Task: estimate the r²SCAN result for Fe4NbRh (F-43m, #216) (spins up-up-down-down).
Answer: density of states N(E) averaged over approximately E_F ± 0.2 eV 1.187 states/eV per atom and largest local spin magnetic moment μ_spin 2.361 Bohr magnetons

Task: estimate the WC result for ordered Ga0.5In1.5NSb (Pm, #6) (remark: doubtful: the average over energy may be far from the value at the Fermi level itself, and can even change the other way).
Answer: density of states N(E) averaged over approximately E_F ± 0.2 eV 0.289 states/eV per atom

Task: estimate the PBEsol result for ZrCuAl (Imma) (+1.5% uniaxial strain along [010]).
Answer: density of states N(E) averaged over approximately E_F ± 0.2 eV 1.144 states/eV per atom, elastic strain energy 2.299 meV/atom and uniaxial stress (+ tensile, − compressive) 3.055 GPa

Task: estimate the SCAN result for MoSb3W (Cm, #8) (at 4 GPa).
Answer: density of states N(E) averaged over approximately E_F ± 0.2 eV 0.395 states/eV per atom

Task: estimate the LDA result for CoPt2Cu (P4/mmm).
Answer: density of states N(E) averaged over approximately E_F ± 0.2 eV 0.773 states/eV per atom, Fermi-surface average of v_F 4.118 10⁵ m/s, spin polarization near the Fermi level -42.31 % and largest local spin magnetic moment μ_spin 1.904 Bohr magnetons

Task: estimate the PBEsol result for TaIr2 (Cmcm).
Answer: density of states N(E) averaged over approximately E_F ± 0.2 eV 0.615 states/eV per atom

Task: estimate the HSE06 result for CaGeHg (P63mc, #186).
Answer: density of states N(E) averaged over approximately E_F ± 0.2 eV 0.044 states/eV per atom

Q: What does r²SCAN give for Sr2FeTaO6 (P4/mmm) (+3% biaxial strain in the (001) plane, other dimensions held)?
A: The density of states N(E) averaged over approximately E_F ± 0.2 eV is 0.113 states/eV per atom, the spin polarization near the Fermi level is -63.52 %, the largest local spin magnetic moment μ_spin is 4.108 Bohr magnetons, the elastic strain energy is 27.30 meV/atom and the average in-plane stress (tensile positive) is 11.02 GPa.

Q: What does HSE06 give for ordered Hf0.5Zr0.5Rh2 (F-43m, #216)?
A: The density of states N(E) averaged over approximately E_F ± 0.2 eV is 0.837 states/eV per atom.

Task: estimate the HSE03+SOC result for Au3In2Ni4 (C2/m, #12) (+2% biaxial strain in the (001) plane).
Answer: density of states N(E) averaged over approximately E_F ± 0.2 eV 0.403 states/eV per atom

Task: estimate the r²SCAN result for BaH4Ti (R-3m, #166).
Answer: density of states N(E) averaged over approximately E_F ± 0.2 eV 0.477 states/eV per atom, shear modulus (VRH average) 29.14 GPa, Hill Young's modulus E_H 75.06 GPa, elastic stiffness c11 75.92 GPa, elastic stiffness c12 34.37 GPa and elastic stiffness c13 49.71 GPa

Task: estimate the rMS-RPBEl result for CoGaGe (P4/nmm) (+2.4% biaxial strain in the (001) plane, other dimensions held).
Answer: density of states N(E) averaged over approximately E_F ± 0.2 eV 0.338 states/eV per atom, spin polarization near the Fermi level 14.06 % and largest local spin magnetic moment μ_spin 0.680 Bohr magnetons